DFT results

Crystal  Symmetry  System  Method  Remark  Result
CsRb3Cu2As2  Pm, No. 6  neutral antisite cesium on the rubidium sublattice (Cs_Rb) (next to 4 As, 2 Cs, 4 Cu and 4 Rb), supercell size: 32 atoms, reference: pure elements  r2SCAN  -  defect formation enthalpy ΔH_f -0.06 eV
ZrPd4Zn5  P4/mmm, No. 123  neutral palladium vacancy (V_Pd) (next to 5 Pd, 8 Zn and 1 Zr), cell size N_atoms = 40  optB86b-vdW  -  electronic density of states near the Fermi level (within about 0.4 eV) 0.455 states/eV per atom
RbNiBr3  P63/mmc, No. 194  (10-10) surface plane, 12.5-Å-thick slab  optPBE-vdW  not the ground state; doubtful: it includes the strain energy of another functional's geometry  E_surf 0.21 J m⁻²
KCu2NbSe4  Pm  Cd substituting for Cu (site 2 of 2), 1 in 8  r²SCAN+rVV10  -  total magnetic moment per cell 1 Bohr magnetons; largest local spin magnetic moment μ_spin 0.422 Bohr magnetons
InGaAlN3  Cc, No. 9  cadmium atom occupying an indium lattice site (Cd_In), 1 out of 6  r2SCAN  -  ΔE_sub 2.50 eV
Sr2PbO4-type Mn2GeO4  -  (010) surface plane, 13.9-Å-thick slab  r2SCAN  not the ground state  magnetic moment per atom 1.43 Bohr magnetons per atom
Ag6InAl  P4/mmm  Cd substituting for Ag (next to 8 Ag, 2 Al and 2 In), 1 in 24  r2SCAN  -  unit cell dimension c 8.360 angstrom; mean dopant-site bond length (CN = 12) 2.945 angstrom; relative change in mean atomic volume 0.622 %
NiV2F12  P-1, No. 2  ultrathin sheet, 2 monolayers  LDA+U  -  magnetic moment per atom 0.13 Bohr magnetons per atom
K2Li2PbO4  C2/m, No. 12  neutral potassium self-interstitial (K_i), cell size N_atoms = 27  r2SCAN  -  greatest distance moved by any host atom 0.628 angstrom
Ba2CuO2ClBr  Fmm2, No. 42  -  PBEsol  doubtful: it relaxed to a cell whose proportions differ from the given one's by over 8%  mean atomic volume 20.3 A^3/atom
KMgTlSiTe4  I222  Ag substituting for Mg, 1 in 4  HSE06  -  calculated maximum bandgap in the neighbourhood of the Fermi energy 1.585 eV; total magnetic moment per cell 1 Bohr magnetons; largest local spin magnetic moment μ_spin 0.143 Bohr magnetons
AuZn5  P21/m, No. 11  (010) surface plane, 12.0-Å-thick slab  optB88-vdW  doubtful: it includes the strain energy of another functional's geometry  E_surf 1.45 J m⁻²